crystal, system, theory, remark, result
one HF molecule on free-standing monolayer h-BN with a 13-atom hole (the three rings about one B) whose 9 rim atoms each carry one H, in its physisorption well, HSE06-D3(BJ) on r2SCAN+rVV10 geometries, -, theoretical HOMO–LUMO gap at the Γ point in a periodic sheet of 92 atoms 5.68 eV
one HCl molecule on free-standing monolayer 1H-MoS2 with a hole of one ring (three Mo and three S columns), dissociated and chemisorbed, r2SCAN+rVV10, "one such state, which may not be the lowest", theoretical HOMO–LUMO gap at the Γ point in a periodic sheet of 72 atoms 0.34 eV
one argon atom on suspended defect-free monolayer 1H-WSe2, at the bottom of the physisorption potential well, HSE06-D3(BJ) on r2SCAN+rVV10 geometries, -, theoretical HOMO–LUMO gap at the Γ point in a periodic sheet of 81 atoms 2.03 eV
one Kr atom on free-standing monolayer h-BN with a triangular 16-atom hole (ten B and six N) whose 12 rim atoms are replaced by O, "upper-side physisorption minimum, relaxed defect with inequivalent faces (one labelled upper)", HSE06-D3(BJ) on r2SCAN+rVV10 geometries, -, theoretical HOMO–LUMO gap at the Γ point in a periodic sheet of 112 atoms 6.04 eV
"single H atom on free-standing 1H-WSe2 (monolayer), two Se vacancies, one per face, at the shortest possible distance", where the atom lands, r2SCAN+rVV10, -, theoretical HOMO–LUMO gap at the Γ point in a periodic sheet of 79 atoms 0.47 eV
one helium atom on suspended defect-free monolayer 1H-MoTe2, at the bottom of the physisorption potential well, HSE06-D3(BJ) on r2SCAN+rVV10 geometries, -, theoretical HOMO–LUMO gap at the Γ point in a periodic sheet of 63 atoms 1.52 eV